Ni2V4O9 in Cc / derived from the RPA on the spins' coupling (on r2SCAN+U's orbitals) / lead of the best antiparallel order over parallel spins by the RPA: 25 meV per magnetic atom
CoC6O2N6H8 in C2/m / derived from the RPA on the spins' coupling (on r2SCAN+U's orbitals) (remark: too small to rank the orders) / lead of the best antiparallel order over parallel spins by the RPA: -0.2 meV per magnetic atom
olivine MnFeSiO4 / derived from the RPA on the spins' coupling (on r2SCAN+U's orbitals) / lead of the best antiparallel order over parallel spins by the RPA: 21 meV per magnetic atom
Na3FeO3 in Cc / derived from the RPA on the spins' coupling (on r2SCAN+U's orbitals) / lead of the best antiparallel order over parallel spins by the RPA: 121 meV per magnetic atom
NiTiTeO6 in P-31c / derived from the RPA on the spins' coupling (on r2SCAN+U's orbitals) / lead of the best antiparallel order over parallel spins by the RPA: 3 meV per magnetic atom
PdCrSbO6 in P42nm / derived from the RPA on the spins' coupling (on r2SCAN+U's orbitals) (remark: too small to rank the orders) / lead of the best antiparallel order over parallel spins by the RPA: 3 meV per magnetic atom
mullite-type Bi2Fe4O9 / derived from the RPA on the spins' coupling (on r2SCAN+U's orbitals) / lead of the best antiparallel order over parallel spins by the RPA: 191 meV per magnetic atom
KCrF6 in R-3 / derived from the RPA on the spins' coupling (on r2SCAN+U's orbitals) (remark: too small to rank the orders) / lead of the best antiparallel order over parallel spins by the RPA: 1 meV per magnetic atom